one O atom on free-standing monolayer h-BN with a four-atom hole (one N and its three neighbours), at the penetration transition state / r²SCAN+rVV10 (remark: bonds of the sheet break open) / distance to the membrane center plane: 0.00 Å / Bader charge on O: -0.37 e / magnetic moment in the PAW sphere of O: 0.00 μB / shortest guest–sheet O–N distance: 1.44 Å / max. atomic displacement (sheet): 0.33 Å / deformation energy E_def of the sheet: 0.34 eV
a-InGaO (In:Ga = 2:1), O atom (neighbours Ga at 1.89 Å (which has 4 O), Ga at 1.94 Å (4 O), In at 2.39 Å (6 O); 3.24 Å from the defect) at an O vacancy (charge 0; the missing O was bonded to 1 In and 2 Ga; nearest metals In at 1.7 Å, Ga at 1.8 Å, Ga at 2.5 Å, Ga at 3.3 Å and In at 3.4 Å) / r²SCAN with a full core hole (remark: such values missed their lab check; a learned potential made the glass; includes a lasting rearrangement of the glass) / O K-edge XAS onset shift vs. the same atom in the defect-free structure: 0.38 eV / E_centroid(with defect) − E_centroid(without defect) for the same atom's O K-edge absorption: -0.29 eV
Zn₂SiO₄ in the amorphous state, reaction Si-O + CH3OH → Si-OCH3 + H-O of one molecule with one Si-O bond, FS, typical bond of 1.62 Å, Si bonded to 4 O, leaving O to 1 Si and 2 Zn at 120° and 141° to it / r²SCAN+rVV10 (remark: a learned potential made the glass; other bonds change too) / atoms-in-molecules (AIM) charge on the Si undergoing attack: 3.23 e / net atomic charge of the leaving O from Bader analysis: -1.30 e / QTAIM charge of the molecule's O atom: -1.38 e / QTAIM charge of the transferred H atom: 0.64 e
interstitial H in the Ru(101̄1) subsurface, 10 H* per cell, areal density 15.1 nm⁻², weakest-binding one moved to its minimum-energy site 2.15–4.3 Å under the surface, other H* staying adsorbed / rev-vdW-DF2 / largest atomic displacement in the host lattice caused by all the cell's hydrogen atoms together: 0.08 Å / lattice distortion energy of the host per cell, induced by all H atoms together: 0.27 eV
cleavage of the Si–H bond in SiH(OH)₂-H by aqueous HF, 3 additional explicit water molecules, 1 M etchant, associative pathway, not the lowest path found / DLPNO-CCSD(T)/CBS//B3LYP-D4 plus ωB97M-V/SMD solvation (remark: this method missed its lab check; a structure keeps a stray imaginary mode) / ΔG‡ at 25 °C (maximum rise in G from the reactants or any prior minimum): 80.0 kJ mol⁻¹
diffusion of the Co vacancy along the coincidence interface of B20 CoSi(001) with Ru(0001), matched at 5:15 surface cells, rotated by 11.6°, Ru strained by 2.5% and -1.4% / DFT-r2SCAN (remark: this method missed its lab check; an idealized interface; the host has moments that may be an artifact; not relaxed in its magnetic state; the saddle's electronic state is unsure; r2SCAN probably overstates its magnetism; the interface was relaxed in a higher electronic state) / minimum migration barrier over directions, relative to the bulk value: -1.01 eV / migration barrier in the easiest direction minus the bulk's, plus the segregation energy: -1.67 eV
a-InZnO (In:Zn = 1:3), H atom (neighbours Zn at 1.76 Å (which has 4 O), Zn at 1.78 Å (4 O), In at 2.34 Å (5 O); nearest O at 2.77 and 2.77 Å) at an O vacancy holding one H (charge +1; as H on metal; the missing O was bonded to 1 In and 3 Zn; nearest metals Zn at 1.8 Å, Zn at 2.0 Å, In at 2.4 Å, Zn at 2.5 Å and Zn at 3.0 Å) / LAK on r²SCAN geometries (remark: such values missed their lab check, which had only other elements; a learned potential made the glass) / ²H C_Q: -0.030 MHz / η_Q: 0.78
(101)-oriented alpha-cristobalite SiO₂ with 4.9 Q3 Si-OH surface sites per nm², band of the Si-O stretch of OH bonded to Si (the higher in wavenumber of 2 such; one mode per cell) at the reacting site after the step O-Hf(C5H5)2Cl* + H2O → O-Hf(C5H5)2(OH)* + HCl (earlier: HfCp2Cl2 binds at O-H and loses Cl as HCl), 1.6 nm² per periodic cell / rev-vdW-DF2 (remark: the product may have lower forms) / d_avg of the bonds involved in the stretching mode: 1.614 Å